When a surface Ti atom (bonded to 5 N, and to N of the adsorbate; 0.2 Å above the adsorbate-free surface's top heavy atom) beside the adsorbed product of the step SiMe3(NMe2) → SiMe3* + NMe2* on bare TiN(100) (coverage 0.86 per nm²) is calculated with r2SCAN+rVV10 (remark: the product may have lower forms), the length of the shortest titanium–nitrogen bond is 2.11 Å, the Ti-N bond length (max) is 2.28 Å and the Ti–N bond length to the adsorbate is 1.97 Å.